Calculated properties

Ir₂LiNaO₄ (#10)
functional: MACE-MPA-0 (machine-learned potential)
remark: without LO-TO splitting
maximum zone-center phonon frequency (no LO-TO splitting): 491 1/cm

YIn2BN4 (I4/mmm)
functional: MACE-MPA-0 (machine-learned potential)
remark: without LO-TO splitting
maximum zone-center phonon frequency (no LO-TO splitting): 1028 1/cm

PbGe (F-43m)
functional: DFT-PBE
remark: without LO-TO splitting
maximum zone-center phonon frequency (no LO-TO splitting): 167 1/cm

PbBrI (P3m1), +1.6% biaxial strain in the (0001) plane
functional: r2SCAN+rVV10
remark: without LO-TO splitting
maximum zone-center phonon frequency (no LO-TO splitting): 117 1/cm